DFT results

r2SCAN meta-GGA predicts that Ca4ClN2 [R-3m] has a surface energy weighted by Wulff facet area fractions of 0.58 J m⁻², a flatness of the Wulff polyhedron of 1.25, a particle elongation (Gibbs–Wulff construction) of 1 and a 5 nm particle formation energy of -1.318 eV/atom.

r2SCAN meta-GGA gives O23Si12 [C2] a formation energy from the elements of -2.94 eV/atom.

r2SCAN+U gives the rubidium silver uranium bromide Rb12AgU5Br36 [P-1] a mean atomic volume of 37.3 Å^3/atom.

RPBE predicts that the (10-11) facet of copper germanide CuGe64 [R-3m] has an energy of hydrogen adsorption with the revised Perdew–Burke–Ernzerhof (RPBE) functional of -0.42 eV.

r2SCAN meta-GGA gives YIn2SbO7 [Cmcm] a formation energy from the elements of -2.27 eV/atom.

r2SCAN meta-GGA gives the potassium barium niobium oxide K2Ba5Nb8O26 [C2/m] a modulus of elasticity in shear of 33 GPa and a Young modulus of 81 GPa.

HSE06 hybrid DFT gives AsCsS2 [C2/m] a computed Eg (direct) of 2.72 eV.

r2SCAN meta-GGA gives the nickel palladium silicide NiPd3Si4 [C2/m] a modulus of elasticity in shear of 53 GPa and a Young modulus of 144 GPa.

RPBE gives the (10-1) surface of Pd9Te4 [P21/c] a work function φ of 4.58 eV.

r2SCAN meta-GGA gives the silver bismuth copper oxide Ag3BiCu3O8 [C2/m] a bulk modulus B0 of 121 GPa.

r2SCAN meta-GGA gives the (21-31) surface of Al2WO6 [P-31m] a surface energy σ of 1.60 J m⁻².

DD-r2SCANH with spin-orbit coupling gives the cadmium zinc aluminum selenide Cd3Zn7Al4Se15 [Cm] a computed band gap of 2.99 eV.

r2SCAN meta-GGA gives the strontium calcium copper nitride SrCa3Cu4N4 [Imm2] a modulus of elasticity in shear of 34 GPa and a Young modulus of 89 GPa.

r2SCAN meta-GGA predicts that the copper oxide Cu3O4 [C2/m] (remark: the magnetic order is undecided) has a net magnetic moment μ of 0.14 μB per atom.

r2SCAN meta-GGA predicts that L21 Fe2GeTi has a modulus of elasticity in shear of 149 GPa and a Young modulus of 369 GPa.

r2SCAN+rVV10 gives the tungsten nitride W3N4 [R-3m] a formation energy from the elements of -0.26 eV/atom.

r2SCAN meta-GGA predicts that NiTa2O6 [P42/mnm] has a modulus of elasticity in shear of 95 GPa and a Young modulus of 247 GPa.

r2SCAN meta-GGA predicts that Ca3Fe2O12Te2 (100) [I41/acd] (remark: may be polar) has a surface energy σ of 1.04 J m⁻².

r2SCAN meta-GGA predicts that Cd3O2S [Cc] has a D_calc of 5.91 g/cm^3, an E_compound − E_competing phases of 88 meV/atom and a cohesive energy of the solid of 2.99 eV/atom.

r2SCAN+rVV10 predicts that the copper zinc gallium telluride CuZn2GaTe4 [I-42m] has a formation energy from the elements of -0.42 eV/atom.

r2SCAN+D4 predicts that intermetallic Pt2Cu [P-3m1] has a formation energy from the elements of -0.12 eV/atom.

r2SCAN meta-GGA gives the indium technetium oxide In31TcO32 [P4mm] a formation energy from the elements of -1.51 eV/atom.

r2SCAN meta-GGA predicts that CaLi2N6Na2Si2Sr2 [Cm] has a modulus of elasticity in shear of 42 GPa and a Young modulus of 107 GPa.

r2SCAN meta-GGA predicts that Heusler Co2MnSi [Fm-3m] has a modulus of elasticity in shear of 129 GPa and a Young modulus of 328 GPa.

HSE06 hybrid DFT predicts that the scandium aluminum carbide ScAl3C3 [R3m] has a computed Eg (direct) of 2.40 eV.

band alignment (HSE06, as a correction to r2SCAN+rVV10) gives chalcopyrite lithium gallium ditelluride (110) [I-42d] (against: water) a HER driving force of conduction-band electrons at pH 7 from HSE06 of 0.64 eV, a HSE06 driving force for water oxidation at pH 7 of 0.64 eV and a min(HER margin, OER margin) at pH = 7 (HSE06, most stable surface) of 0.64 eV.

HSE06 hybrid DFT predicts that scheelite-type calcium tungsten oxide has a computed band gap of 5.68 eV.

HSE06 hybrid DFT predicts that the cesium copper thorium sulfide Cs2Cu2ThS4 [Pnnm] has an energy cost of the most favourable interchange of two atoms of different species of 1.45 eV.

r2SCAN meta-GGA predicts that the sodium strontium tantalum oxide NaSr2Ta5O10 [P21/m] has a net magnetic moment μ of 0.00 μB per atom.

r2SCAN meta-GGA gives Ag in an interstitial position in lutetium chromium oxide Lu2Cr3O12 [Pbcn] a binding energy of a single interstitial Ag atom of -0.75 eV, a ΔV on adding one Ag atom of 1.0 Å3 and a change in total magnetic moment of the cell on adding one Ag atom of 1 μ_B.

r2SCAN meta-GGA predicts that intermetallic Sm5Pt2Pb [I4/mcm] has a mean atomic volume of 27.5 Å^3/atom.

r2SCAN meta-GGA gives MgNaO4Sb [Pbcn] a net magnetic moment μ of 0.00 μB per atom.